Computed values

* elementary step BN(C(CH3)(NCH3))(CH3)* → B* + Me-amd* over Ru(0001), Me-amd: N,N'-dimethylacetamidinate: harmonic transition-state theory on RPBE//rev-vdW-DF2 log10 of the forward rate constant in s⁻¹ at 200 °C -1.8, log10 of the forward rate constant in s⁻¹ at 300 °C 0.7, log10 of the forward rate constant in s⁻¹ at 400 °C 2.5, 300 °C reverse rate constant per site at unit coverages, log10(k/s⁻¹) 8.9
* the reaction CHCHCHCHCHO* → CHCCHCHCHO* + H* on Mo(110): harmonic transition-state theory on r2SCAN+rVV10//rev-vdW-DF2 (remark: the same calculation in rev-vdW-DF2 missed its lab check on barriers) log10 of the forward rate constant in s⁻¹ at 200 °C 10.8, log10 of the forward rate constant in s⁻¹ at 300 °C 11.3, log10 of the forward rate constant in s⁻¹ at 400 °C 11.7, 300 °C reverse rate constant per site at unit coverages, log10(k/s⁻¹) 3.3